Simulation summary

Crystal & Symmetry & System & experiment & Theory & Remark & Result \\
\hline
3R-MoS$_{2}$ & - & freestanding sheet, 1L & MoS2 (P63/mmc): electron affinity = 4 eV & LAK & - & electron affinity 4.35 eV \\
In$_{4}$AlGaN$_{6}$ (indium aluminum gallium nitride) & Cm, #8 & N$_{i}^{×}$, supercell size: 36 atoms, reference: pure elements & - & r²SCAN & doubtful: it includes the strain energy of another functional's geometry & ΔE$_{f}$ 2.70 eV \\